Computed values

non-crystalline SiC hydrogenated to 42 at.% H (cell formula Si40C44H60), reaction Si-H + CH3OH → Si-OCH3 + H2 of one molecule with one Si-H bond, one typical 1.49 Å Si–H bond, bonded neighbours: 1 H and 3 C for the target Si, 1 Si for the outgoing H; transition-state theory on r2SCAN+rVV10 (remark: not checked against measurements; the glass is a bond-switching model; no tunnelling or back reaction); log10(A/s⁻¹) at 900 °C (ZPE term included in A): 13.0
Si36O75H6 model of amorphous SiO2 with a 1:6 OH-to-Si ratio, reaction Si-O + CH3OH → Si-OCH3 + H-O of one molecule with one Si-O bond, one bond selected for low ETS, r = 1.63 Å, CN(attacked Si) = 4 O, CN(leaving O) = 2 Si, θ(Si–O–Si) = 136°; transition-state theory on r2SCAN+rVV10 (remark: not checked against measurements; the glass is a bond-switching model; other bonds change too; no tunnelling or back reaction); log10(A/s⁻¹) at 900 °C (ZPE term included in A): 13.6
low-k organosilicate glass (SiCOH) with a 1:1 CH3:Si ratio (Si22C22O33H66 supercell), reaction Si-CH3 + CH3OH → Si-OCH3 + CH4 of one molecule with one Si-CH3 bond, one representative site, d(Si–C) = 1.86 Å, attacked Si bound to 2 O + 2 C, leaving C to 3 H + 1 Si, ∠Si–C–X = 110°, 111°, 112°; transition-state theory on r2SCAN+rVV10 (remark: not checked against measurements; the glass is a bond-switching model; no tunnelling or back reaction); log10(A/s⁻¹) at 900 °C (ZPE term included in A): 12.7
Na2Si2O5 in non-crystalline form, reaction Si-O + HF → Si-F + H-O of one molecule with one Si-O bond, one typical bond, r = 1.64 Å, θ(Si–O–Si) = 130°, nearest neighbors of attacked Si: 4 O, of leaving O: 2 Si; transition-state theory on r2SCAN+rVV10 (remark: not checked against measurements; a learned potential made the glass; other bonds change too; the highest of 2 saddles; includes the molecule's move from another atom, where it may react more easily; no tunnelling or back reaction); log10(A/s⁻¹) at 25 °C (ZPE term included in A): 12.4; log10(A/s⁻¹) at 400 °C (ZPE term included in A): 12.8; log10(A/s⁻¹) at 900 °C (ZPE term included in A): 13.0
Y2O3 in non-crystalline form, reaction Y-O + NH3 → Y-NH2 + H-O of one molecule with one Y-O bond, site picked for a low product: 2.33 Å bond, attacked Y coordinated by 7 O, leaving O coordinated by 4 Y at 103°, 132°, 139° to the bond; transition-state theory on r2SCAN+rVV10 (remark: not checked against measurements; a learned potential made the glass; other bonds change too; no tunnelling or back reaction); log10(A/s⁻¹) at 25 °C (ZPE term included in A): 15.1; log10(A/s⁻¹) at 400 °C (ZPE term included in A): 14.0; log10(A/s⁻¹) at 900 °C (ZPE term included in A): 13.7
GeS2 in non-crystalline form, reaction S-S + NH3 → S-NH2 + H-S of one molecule with one S-S bond, representative 2.06 Å S–S bond, attacked S with 1 S + 1 Ge neighbours, leaving S with 1 S + 1 Ge at 94° to the bond; transition-state theory on r2SCAN+rVV10 (remark: not checked against measurements; a learned potential made the glass; other bonds change too; the highest of 2 saddles; includes the molecule's move from another atom, where it may react more easily; no tunnelling or back reaction); log10(A/s⁻¹) at 25 °C (ZPE term included in A): 12.8; log10 of the rate constant in s⁻¹ from the pre-reaction complex at 400 °C: -3.2; log10(A/s⁻¹) at 400 °C (ZPE term included in A): 12.8; log10 of the rate constant in s⁻¹ from the pre-reaction complex at 900 °C: 3.6; log10(A/s⁻¹) at 900 °C (ZPE term included in A): 12.7
InGaZnO4 in non-crystalline form, reaction Ga-O + NH3 → Ga-NH2 + H-O of one molecule with one Ga-O bond, reaction at Ga in 4-fold O coordination, cleaving a representative 1.84 Å bond to O that is linked to 2 Ga and 1 Zn at 115° and 122° to the cleaved bond; transition-state theory on r2SCAN+rVV10 (remark: not checked against measurements; a learned potential made the glass; other bonds change too; includes the molecule's move from another atom, where it may react more easily; the attacked bond doesn't fully break; no tunnelling or back reaction); log10(A/s⁻¹) at 25 °C (ZPE term included in A): 14.9; log10(A/s⁻¹) at 400 °C (ZPE term included in A): 13.9; log10(A/s⁻¹) at 900 °C (ZPE term included in A): 13.6